DFT results

polar orthorhombic (Pca21) HfO2, (011) film at 0% biaxial strain, uniform polarization reversal with oxygen crossing the cation planes, through Pbcm by DFT-r2SCAN (remark: not checked against measurements) → switching barrier 183.8 meV per formula unit, spontaneous polarization (half the charge switched along c) 69.3 μC/cm²
ZrO₂:(Ga,F) in the polar Pca2₁ phase, 3.12% cation-site Ga and 1.56% anion-site F, zero external stress, single Zr₃₁GaO₆₃F SQS cell, lowest-lying free (unconstrained) switching path found, 32-f.u. cell by r2SCAN+rVV10 (remark: not checked against measurements) → switching barrier 33.3 meV per formula unit
polar Pca2₁ phase of HfO₂ with 12.5 cat.% Al and 12.5 cat.% Ta, σ = 0, one Hf₂₄Al₄Ta₄O₆₄ SQS supercell, coherent polarization reversal with polar/spacer layer exchange by r2SCAN+rVV10 (remark: not checked against measurements) → switching barrier 16.1 meV per formula unit, energy of the reversed state relative to the start, with the dopants left in place 6.3 meV per formula unit, spontaneous polarization (half the charge switched along c) 36.7 μC/cm²
Pca2₁ Hf₀.₅Zr₀.₅O₂:N (3.12% anion-site substitution, 1.56% of O sites vacant for charge compensation), fully relaxed, one Hf₁₆Zr₁₆O₆₁N₂ SQS, uniform switching through the tetragonal P4_2/nmc structure by DFT (LDA) (remark: not checked against measurements) → switching barrier 42.8 meV per formula unit, energy of the reversed state relative to the start, with the dopants left in place 12.4 meV per formula unit, spontaneous polarization (half the charge switched along c) 51.9 μC/cm²
vacancy-compensated Ca-doped Pca2₁ ZrO₂, Ca on 3.12% of cation sites and vacancies on 1.56% of O sites, (001) film, equibiaxial strain -2%, one SQS realization (Zr₃₁CaO₆₃), lowest unconstrained path found for polarization switching in 32 f.u. by DFT-PBEsol (remark: not checked against measurements) → switching barrier 24.0 meV per formula unit
(Mg, Hf)-codoped w-GaN with Mg on 8.33% and Hf on 8.33% of cation sites, zero external stress, single Ga₄₀Mg₄Hf₄N₄₈ SQS cell, lowest-lying free (unconstrained) switching path found, 48-f.u. cell by r2SCAN+rVV10 (remark: not checked against measurements) → switching barrier 102.7 meV per formula unit
wurtzite AlN with B on 8.33% of the cation sites, (0001) film at 0% biaxial strain, one quasi-random Al44B4N48 cell, uniform polarization reversal through the layered hexagonal structure by DFT-PBEsol (remark: not checked against measurements) → switching barrier 373.6 meV per formula unit, energy of the reversed state relative to the start, with the dopants left in place 0.0 meV per formula unit
polar orthorhombic (Pca21) HfO2 with Si on 6.25% of the cation sites, (001) film at +1% biaxial strain, one quasi-random Hf30Si2O64 cell, uniform polarization reversal with the polar and spacer layers swapping roles by r2SCAN+rVV10 (remark: not checked against measurements; the polar phase is strongly distorted; the path passes a structure below both polar states) → switching barrier 10.3 meV per formula unit
wurtzite GaN alloyed with Gd at 16.7% of the cation sites, (0001) film, equibiaxial strain 0%, one SQS realization (Ga₄₀Gd₈N₄₈), lowest unconstrained path found for polarization switching in 48 f.u. by DFT (LDA) (remark: not checked against measurements) → switching barrier 94.6 meV per formula unit
wurtzite Al₀.₆₇Sc₀.₃₃N in which Zn replaces 18.8% of the cations and 6.25% of the N sites are left vacant for charge compensation, zero external stress, single Al₂₃Sc₁₆Zn₉N₄₅ SQS cell, lowest-lying free (unconstrained) switching path found, 48-f.u. cell by DFT (LDA) (remark: not checked against measurements) → switching barrier 14.6 meV per formula unit
ZrO₂ in the polar orthorhombic Pca2_1 structure with Gd replacing 3.12% and Ga replacing 3.12% of the cations, charge-balanced by vacancies on 1.56% of the O sites, σ = 0, Zr₃₀GdGaO₆₃ SQS (one configuration), homogeneous P reversal through Pbcm, O anions traversing the metal planes by DFT (LDA) (remark: not checked against measurements) → switching barrier 117.0 meV per formula unit, energy of the reversed state relative to the start, with the dopants left in place 3.9 meV per formula unit, spontaneous polarization (half the charge switched along c) 68.1 μC/cm²
vacancy-compensated Yb-doped Pca2₁ Hf₀.₅Zr₀.₅O₂, Yb on 6.25% of cation sites and vacancies on 1.56% of O sites, fully relaxed, one Hf₁₅Zr₁₅Yb₂O₆₃ SQS, uniform switching through the tetragonal P4_2/nmc structure by HSE06 on r2SCAN+rVV10 geometries (remark: not checked against measurements) → switching barrier 44.0 meV per formula unit
polar orthorhombic (Pca21) Hf0.5Zr0.5O2 with Ti on 6.25% of the cation sites, (001) film at +2% biaxial strain, one quasi-random Hf15Zr15Ti2O64 cell, uniform polarization reversal with oxygen crossing the cation planes, through Pbcm by DFT-PBEsol (remark: not checked against measurements) → switching barrier 153.2 meV per formula unit, energy of the reversed state relative to the start, with the dopants left in place 0.5 meV per formula unit, spontaneous polarization (half the charge switched along c) 73.7 μC/cm²
wurtzite GaN alloyed with In at 33.3% of the cation sites, (0001) film, equibiaxial strain -2%, one SQS realization (Ga₃₂In₁₆N₄₈), lowest unconstrained path found for polarization switching in 48 f.u. by HSE06 on r2SCAN+rVV10 geometries (remark: not checked against measurements) → switching barrier 106.2 meV per formula unit
polar orthorhombic (Pca21) ZrO2, (001) film at +2% biaxial strain, uniform polarization reversal with oxygen crossing the cation planes, through Pbcm by RPA@r2SCAN on r2SCAN+rVV10 geometries (remark: not checked against measurements) → switching barrier 146.0 meV per formula unit
(Mg, Nb)-codoped w-GaN with Mg on 25% and Nb on 12.5% of cation sites, zero stress, one Ga₃₀Mg₁₂Nb₆N₄₈ SQS supercell, coherent switching path through the planar layered-hexagonal structure by r2SCAN+rVV10 (remark: not checked against measurements) → switching barrier 206.4 meV per formula unit, energy of the reversed state relative to the start, with the dopants left in place 1.4 meV per formula unit, spontaneous polarization (half the charge switched along c) 125.1 μC/cm²
wurtzite AlN with Lu on 33.3% of the cation sites, (0001) film at -1% biaxial strain, one quasi-random Al32Lu16N48 cell, lowest unconstrained path found for polarization reversal in 48 formula units by DFT-PBEsol (remark: not checked against measurements) → switching barrier 52.8 meV per formula unit
wurtzite GaN with Be on 16.7% of the cation sites and Sn on 16.7% of the cation sites, stress-free, one quasi-random Ga32Be8Sn8N48 cell, lowest unconstrained path found for polarization reversal in 48 formula units by DFT (LDA) (remark: not checked against measurements) → switching barrier 101.9 meV per formula unit
Ge-doped polar orthorhombic ZrO₂ (Pca2₁) with Ge on 3.12% of cation sites, σ = 0, Zr₃₁GeO₆₄ SQS (one configuration), homogeneous P reversal through Pbcm, O anions traversing the metal planes by r2SCAN+rVV10 (remark: not checked against measurements) → switching barrier 134.2 meV per formula unit, energy of the reversed state relative to the start, with the dopants left in place 0.1 meV per formula unit, spontaneous polarization (half the charge switched along c) 71.2 μC/cm²
wurtzite GaN with Sc on 20.8% of the cation sites, stress-free, one quasi-random Ga38Sc10N48 cell, lowest unconstrained path found for polarization reversal in 48 formula units by DFT-PBEsol (remark: not checked against measurements) → switching barrier 91.6 meV per formula unit
polar orthorhombic (Pca21) ZrO2 with Ce on 6.25% of the cation sites, (111) film at -2% biaxial strain, one quasi-random Zr30Ce2O64 cell, uniform polarization reversal through the tetragonal structure by HSE06 on r2SCAN+rVV10 geometries (remark: not checked against measurements) → switching barrier 27.6 meV per formula unit
polar orthorhombic (Pca21) HfO2 with Ce on 25% of the cation sites, stress-free, one quasi-random Hf24Ce8O64 cell, lowest unconstrained path found for polarization reversal in 32 formula units by r2SCAN+rVV10 (remark: not checked against measurements) → switching barrier 19.2 meV per formula unit
vacancy-compensated Ca-doped Pca2₁ HfO₂, Ca on 3.12% of cation sites and vacancies on 1.56% of O sites, +2% biaxially strained (111) film, disorder represented by a single Hf₃₁CaO₆₃ SQS, concerted polarization flip along the tetragonal pathway by HSE06 on r2SCAN+rVV10 geometries (remark: not checked against measurements; the tetragonal structure is no minimum here, so the path may pass by others) → switching barrier 49.3 meV per formula unit
wurtzite GaN alloyed with Sc at 12.5% of the cation sites, zero stress, one Ga₄₂Sc₆N₄₈ SQS supercell, coherent switching path through the planar layered-hexagonal structure by DFT-PBEsol (remark: not checked against measurements) → switching barrier 352.4 meV per formula unit, energy of the reversed state relative to the start, with the dopants left in place 0.6 meV per formula unit
wurtzite AlN doped with Si (18.8% of cation sites), charge-compensated by cation vacancies (6.25% of cation sites), zero external stress, single Al₃₆Si₉N₄₈ SQS cell, lowest-lying free (unconstrained) switching path found, 48-f.u. cell by DFT-PBEsol (remark: not checked against measurements) → switching barrier 74.8 meV per formula unit
HfO₂:(Sc,F) in the polar Pca2₁ phase, 3.12% cation-site Sc and 1.56% anion-site F, σ = 0, Hf₃₁ScO₆₃F SQS (one configuration), homogeneous P reversal through Pbcm, O anions traversing the metal planes by HSE06 on r2SCAN+rVV10 geometries (remark: not checked against measurements) → switching barrier 193.7 meV per formula unit
vacancy-compensated Mg-doped Pca2₁ Hf₀.₅Zr₀.₅O₂, Mg on 3.12% of cation sites and vacancies on 1.56% of O sites, (001) epitaxial film, biaxial strain of -1%, alloy modelled by one Zr₁₆Hf₁₅MgO₆₃ SQS, spatially uniform switching where the spacer layers turn polar and the polar layers turn into spacers by r2SCAN+rVV10 (remark: not checked against measurements) → switching barrier 59.3 meV per formula unit, energy of the reversed state relative to the start, with the dopants left in place 21.2 meV per formula unit, spontaneous polarization (half the charge switched along c) 53.5 μC/cm²
wurtzite Al0.75Sc0.25N with Y on 12.5% of the cation sites, stress-free, one quasi-random Al30Sc12Y6N48 cell, lowest unconstrained path found for polarization reversal in 48 formula units by DFT-r2SCAN (remark: not checked against measurements) → switching barrier 48.9 meV per formula unit
wurtzite GaN alloyed with B at 16.7% of the cation sites, ε = -1% (biaxial), (0001) film, Ga₄₀B₈N₄₈ SQS supercell, collective wurtzite-to-wurtzite inversion via the layered-hexagonal geometry by DFT-r2SCAN (remark: not checked against measurements) → switching barrier 414.4 meV per formula unit, energy of the reversed state relative to the start, with the dopants left in place 5.2 meV per formula unit
Ti-doped polar orthorhombic ZrO₂ (Pca2₁) with Ti on 6.25% of cation sites, -2% biaxially strained (001) film, disorder represented by a single Zr₃₀Ti₂O₆₄ SQS, concerted polarization flip along the tetragonal pathway by r2SCAN+rVV10 (remark: not checked against measurements) → switching barrier 46.6 meV per formula unit, energy of the reversed state relative to the start, with the dopants left in place 2.6 meV per formula unit, spontaneous polarization (half the charge switched along c) 61.4 μC/cm²
wurtzite GaN alloyed with Sc at 16.7% of the cation sites, (0001) film, equibiaxial strain +2%, one SQS realization (Ga₄₀Sc₈N₄₈), lowest unconstrained path found for polarization switching in 48 f.u. by r2SCAN+rVV10 (remark: not checked against measurements) → switching barrier 91.8 meV per formula unit
polar Pca2₁ phase of ZrO₂ with 6.25 cat.% Gd and 6.25 cat.% Nb, σ = 0, one Zr₂₈Gd₂Nb₂O₆₄ SQS supercell, coherent polarization reversal with polar/spacer layer exchange by HSE06 on r2SCAN+rVV10 geometries (remark: not checked against measurements) → switching barrier 28.7 meV per formula unit